Compound; Space group; Case; Functional; Density of electronic states g(E) within roughly 0.2 eV on either side of the Fermi level [states/eV per atom]
Ta₃W₅; P4/mmm; (110) surface, 4.5 Å film; DFT-PBEsol; 1.402
SrLaCo; Cmcm; (001) surface, 5.9 Å film; DFT (r2SCAN); 1.222